Computed values

| Crystal | Symmetry | Functional | Remark | Result |
|---|---|---|---|---|
| rhombohedral InSbO2 | R-3m, rhombohedral | hybrid DFT (HSE06) | - | calculated band-gap energy 0.00 eV |
| C30H18 | P21/c | HSE06+D3 | - | calculated Eg^dir 3.331 eV; hole eff. mass (directional harmonic avg.) 1.456 m₀ |
| Cd2SnS2Te | I4/mmm | DFT (LDA) | doubtful: it includes the strain energy of another functional's geometry | E_form -0.41 eV/atom |
| PrNiSi | P4/nmm | DFT-PBEsol | - | atomic volume 17.9 A^3/atom |